In$_5$N$_3$P$_2$ (R3m, No. 160) was studied in MACE-MPA-0 (machine-learned potential) (remark: without LO-TO splitting), where its highest zone-center phonon equals 527 cm-1.

In2Ga3NSb4 (R3m) was studied in SOGGA, where its volume equals 27.1 Å³/atom.

Mn$_3$Ru$_7$ (P3m1, No. 156) was studied in PET-OMat-S (machine-learned potential), where its volume equals 12.9 Å³/atom.

BiSF (P63mc) was studied in rev-vdW-DF2, where its elastic constant C13 equals 43.07 GPa, its elastic constant C33 equals 56.26 GPa, its elastic constant C44 equals 11.82 GPa and its Poisson's ratio (Hill average) equals 0.359.

Sc$_{10}$Sb$_3$As$_5$Te$_2$ (Amm2, No. 38) was studied in PBEsol, where its density of states within about 0.4 eV of the Fermi level equals 0.275 states/eV per atom.

LiPt4PdSb (P4/mmm) was studied in PET-MAD-S 1.6 (machine-learned potential), where its bulk modulus equals 155 GPa.

Al$_2$Zn$_3$Se$_6$ (R3, No. 146) was studied in HSE06, where its lattice constant a equals 6.905 Å, its lattice constant c equals 19.35 Å, its density equals 4.513 g/cm³ and its mean distance to the nearest neighbour equals 2.398 Å.

Within PET-OMAD-S+D3(BJ) (machine-learned potential), LiAg$_2$SbSe$_4$ (I-42m, No. 121) is found to have a volume of 25.0 Å³/atom.

U$_2$N$_3$I$_3$ (Pm, No. 6) was studied in rVV10, where its magnetic moment equals 0.03 μB/atom.

Within HSE06, In4Al3P6Sb (R3m) (on the lattice of In4Ga3P6Sb) is found to have a calculated band gap of 1.17 eV.

HgCdBeTe$_3$ (P3m1, No. 156) was studied in PBEsol, where its bulk modulus equals 45 GPa.

AlYAg2 (Fm-3m) was studied in HSE06, where its volume equals 19.8 Å³/atom.

Hf6ZrTiP2 (P4/mmm) was studied in SevenNet-l3i5 (machine-learned potential) (remark: without LO-TO splitting), where its highest zone-center phonon equals 463 cm-1.

Zn$_2$Be$_2$STe$_3$ (Pmm2, No. 25) (at a pressure of 2 GPa) was studied in PBEsol+U, where its hole mass (harmonic mean over directions) equals 0.297 m_e and its median energy of the optical transitions equals 5.141 eV.

Within rev-vdW-DF2, Sn$_3$HfS$_6$Se$_2$ (P3m1, No. 156) is found to have a formation energy of -0.76 eV/atom.

NbSn2Se6 (C2/m) (on the lattice of NbSn2S6) was studied in r2SCAN+D3(BJ), where its mean distance to the nearest neighbour equals 2.599 Å and its mean distance from the Se site to its 3 nearest neighbours equals 2.633 Å.

ZnW$_8$ (I4/mmm, No. 139) was studied in vdW-DF-cx (remark: doubtful: it includes the strain energy of another functional's geometry), where its formation energy equals 0.15 eV/atom.

HfTiMo2Si8 (P2) was studied in rev-vdW-DF2, where its volume equals 14.4 Å³/atom.

AlAgPdHf (F-43m, No. 216) was studied in MVS, where its density of states within about 0.4 eV of the Fermi level equals 0.364 states/eV per atom.

Within r2SCAN+D3(BJ), InGaSSe (P63mc) is found to have an electron effective mass of 0.17 m_e.

Al$_2$In$_2$STe$_3$ (P3m1, No. 156) was studied in vdW-DF-cx (remark: doubtful: it includes the strain energy of another functional's geometry), where its formation energy equals -0.38 eV/atom.

Within HSE06+D3, C$_{20}$Cl$_{14}$N$_4$ (P-1, No. 2) (at a pressure of 3 GPa) is found to have a calculated band gap of 2.03 eV.

Within LDA, In$_5$Pd$_4$Mn (P4/mmm, No. 123) (remark: doubtful: it includes the strain energy of another functional's geometry) is found to have a formation energy of -0.36 eV/atom.

Within r2SCAN, NbTaS$_8$ (P422, No. 89) is found to have a formation energy of -0.65 eV/atom.

Al$_9$Fe$_2$ (P2$_1$/c, No. 14) was studied in SevenNet-0 (machine-learned potential), where its volume equals 15.3 Å³/atom.

CTe$_2$ (carbon ditelluride) (Pbcn, No. 60) (at a pressure of 1 GPa) was studied in evGW0@r2SCAN, where its calculated band gap equals 1.52 eV.

Within HISS, MnPtFe4 (Cmmm) is found to have a density of states within about 0.2 eV of the Fermi level of 0.325 states/eV per atom, a spin polarisation near the Fermi level of -30.84 % and a largest spin moment on one atom of 4.224 μB.

Al$_6$Co (R-3m, No. 166) was studied in PBEsol, where its density of states within about 0.2 eV of the Fermi level equals 0.454 states/eV per atom, its spin polarisation near the Fermi level equals -12.79 % and its largest spin moment on one atom equals 0.507 μB.

TaFeSr$_2$O$_6$ (P4/mmm, No. 123) was studied in r2SCAN, where its density of states within about 0.2 eV of the Fermi level equals 0.144 states/eV per atom, its spin polarisation near the Fermi level equals -67.52 % and its largest spin moment on one atom equals 3.995 μB.

Au$_5$Ag$_3$Zr$_4$ (I4mm, No. 107) was studied in PBEsol, where its density of states within about 0.4 eV of the Fermi level equals 0.417 states/eV per atom.

Within PBEsol+DMFT, VTiZrSe$_6$ (Cm, No. 8) (remark: doubtful: differences from other cells or methods may come from unequal k-meshes, smearings or other settings) is found to have a largest lasting moment of a d shell in the paramagnet of 1.323 μB, a largest instantaneous moment of a d shell of 2.144 μB and a mass enhancement of the quasiparticles of 1.994.

Al$_5$GaAs$_4$Sb$_2$ (P3m1, No. 156) ([0001]–[1-100] shear strain: +3.6%) was studied in MACE-MPA-0 (machine-learned potential), where its energy relative to the unstrained cell equals 2.606 meV/atom and its shear stress equals 0.911 GPa.